Computed values

When 15R-silicon carbide ((0001)-plane biaxial strain: +1%, cell clamped out of plane) is calculated with r2SCAN meta-GGA, the CBM effective mass is 0.35 m_e. When unstrained SiC (15R, R3m) is measured, the electron mass is 1 m_e. When a sheet of Sn2GeMgO4 (-0.8% uniaxial strain along a shortest lattice vector) is calculated with r2SCAN+rVV10, the CBM effective mass is 1.49 m_e. When a 2D sheet of GaIn3SSe3 (under an in-plane biaxial strain of +1.5%) is calculated with MS2, the CBM effective mass is 0.22 m_e. When a 2D sheet of MoSSe (uniaxially strained in-plane by +1.5%, normal to a shortest lattice vector, remaining dimensions unchanged) is calculated with GFN1-xTB (tight binding), the CBM effective mass is 0.56 m_e. We ran DFT (PBEsol) on silicon dioxide in Cc and found that its CBM effective mass is 0.56 m_e. In the lab, SiO2 (amorphous) shows an electron mass of 0.5 m_e (film, tunnelling effective mass, thermally grown thin oxide, Fowler-Nordheim tunnelling). We ran DFT (PBE) on B12PbSi in P4/mmm and found that its CBM effective mass is 0.30 m_e. When N8Si5Zr in I-4 (under biaxial strain of -1.5% in the (001) plane) is calculated with DFT-LDA (remark: doubtful), the CBM effective mass is 0.98 m_e. We ran DFT (PBE) on a 2D sheet of SSeZr and found that its CBM effective mass is 0.38 m_e.